DFT results

| Crystal | Case | Method | Remark | net magnetic moment per dopant [Bohr magnetons] | W magnetic moment [Bohr magnetons] | Magnetization on the sites adjacent to W [Bohr magnetons] |
|---|---|---|---|---|---|---|
| InGaZnO$_{4}$:W (R3m) at a doping concentration of 7.7×10²⁰ cm⁻³ (6.25% of Ga replaced) | crystal with Ga and Zn in separate layers, periodic array of neutral dopants, at the undoped r2SCAN lattice, site symmetry 3m, no spin-orbit coupling | DFT (r2SCAN) | not checked against measurements; another form is close in energy, and other methods may prefer it | 2.02 | 1.50 | 0.17 |